1. Sc<sub>3</sub>ZrO (10-17) surface in R3m: DFT-r2SCAN specific surface energy 1.3 J m-2
2. NdPtGe (114) surface in I4<sub>1</sub>md: DFT-r2SCAN specific surface energy 1.3 J m-2
3. MnIr<sub>2</sub> (001) surface in Cm: r²SCAN+rVV10 specific surface energy 2.9 J m-2
4. Sc<sub>3</sub>P<sub>2</sub>S (105) surface in Immm: DFT-r2SCAN specific surface energy 1.0 J m-2
5. Fe<sub>5</sub>Co<sub>4</sub> (112) surface in I4/mmm: DFT-r2SCAN specific surface energy 2.8 J m-2
6. MgSnO<sub>3</sub> (0001) surface in R3c: DFT-r2SCAN (remark: may be polar) specific surface energy 1.8 J m-2
7. D023 Pd<sub>3</sub>In (112) surface: DFT-r2SCAN specific surface energy 1.5 J m-2
8. Chevrel-phase YMo<sub>6</sub>S<sub>8</sub> (10-10) surface in R-3: DFT-r2SCAN specific surface energy 0.7 J m-2
9. Ca<sub>9</sub>Sn<sub>3</sub>O<sub>2</sub> (01-12) surface in P-3m1: DFT-r2SCAN specific surface energy 0.8 J m-2
10. Cu<sub>2</sub>CdGeTe<sub>3</sub>Se (001) surface in Cm: DFT-r2SCAN specific surface energy 0.3 J m-2
11. CdAl<sub>4</sub>P<sub>4</sub>Se (30-2) surface in Cm: DFT-r2SCAN specific surface energy 0.9 J m-2
12. Ni<sub>4</sub>Zn<sub>3</sub>Ge (100) surface in I4/mmm, spin-paired calculation: DFT-r2SCAN specific surface energy 1.6 J m-2